At the r2SCAN level, IrMnO4 (space group I41md) shows a net magnetic moment of 0.00 μB per atom. According to r2SCAN, OsMn3Ta4 (space group Pmmm) has a net magnetic moment of 0.00 μB per atom. At the r2SCAN level, Al5NbTi2 (space group P4/mbm) shows a net magnetic moment of 0.00 μB per atom. At the r2SCAN level, YCrB2O6 (space group R-3) (remark: the magnetic order is undecided) shows a net magnetic moment of 0.00 μB per atom. According to r2SCAN, In6Ni4Ca (space group P-6m2) has a net magnetic moment of 0.00 μB per atom. According to r2SCAN, TaLi7O6 (space group R3) has a net magnetic moment of 0.00 μB per atom. At the r2SCAN level, Fe7Co (space group Im-3m) shows a net magnetic moment of 2.52 μB per atom. According to r2SCAN, ordered Sr0.5Ca0.5S (space group P4/mmm) has a net magnetic moment of 0.00 μB per atom. According to r2SCAN, lithium hexahydroxostannate (space group P21/c) has a net magnetic moment of 0.00 μB per atom. According to r2SCAN+rVV10, Sc3Si5 (space group P-62m) has a net magnetic moment of 0.00 μB per atom. According to r2SCAN, Ga3Sr3N5 (space group P-1) has a net magnetic moment of 0.00 μB per atom. According to r2SCAN, KCaBO3 (space group C2/c) has a net magnetic moment of 0.00 μB per atom. At the optB86b-vdW level, Au2Sb3 (space group R-3m) shows a net magnetic moment of 0.00 μB per atom. At the r2SCAN level, Sn2Ti6N (space group P-3m1) (remark: the magnetic order is undecided) shows a net magnetic moment of 0.00 μB per atom. According to r2SCAN, LiLa2RuO6 (space group P21/c) has a net magnetic moment of 0.00 μB per atom. According to r2SCAN, Lu2PbS4 (space group Pnma) has a net magnetic moment of 0.00 μB per atom. In the lab, YNi3 (R-3m) shows a saturation moment per atom of 0.03 μB (magnetic measurement). According to r2SCAN, YNi3 (space group R-3m) has a net magnetic moment of 0.17 μB per atom. At the r2SCAN level, HfNi2Si (space group P63/mmc) (remark: the magnetic order is undecided) shows a net magnetic moment of 0.04 μB per atom. According to r2SCAN+rVV10, Ca2AsI (space group R-3m) has a net magnetic moment of 0.00 μB per atom. At the r2SCAN level, CaCTeO5 (space group Pbca) shows a net magnetic moment of 0.00 μB per atom. According to r2SCAN, Bi3PaBa2 (space group Fddd) (remark: the magnetic order is undecided) has a net magnetic moment of 0.00 μB per atom. At the r2SCAN level, Sn3Mn2O8 (space group P63mc) shows a net magnetic moment of 0.00 μB per atom. According to r2SCAN, AlInCdS4 (space group I-4) has a net magnetic moment of 0.00 μB per atom. According to r2SCAN, BeAg2GeS4 (space group I-4) has a net magnetic moment of 0.00 μB per atom. At the r2SCAN level, BaMg2P2O8 (space group P-3) shows a net magnetic moment of 0.00 μB per atom. At the r2SCAN+U level, VNiF6 (space group R-3) shows a net magnetic moment of 0.00 μB per atom. At the r2SCAN+rVV10 level, TiTe4 (space group P4/mcc) shows a net magnetic moment of 0.00 μB per atom. At the r2SCAN+U level, ReMnPb2O6 (space group I4mm) shows a net magnetic moment of 0.00 μB per atom. According to r2SCAN+rVV10, CdNaAs (space group Pnma) has a net magnetic moment of 0.00 μB per atom. According to PBEsol, B2 BeTi has a net magnetic moment of 0.00 μB per atom. According to r2SCAN, TiHf2N2 (space group C2/m) has a net magnetic moment of 0.00 μB per atom. According to r2SCAN+U, Ti4Fe3CaO12 (space group Im-3) (remark: the magnetic order is undecided) has a net magnetic moment of 0.60 μB per atom.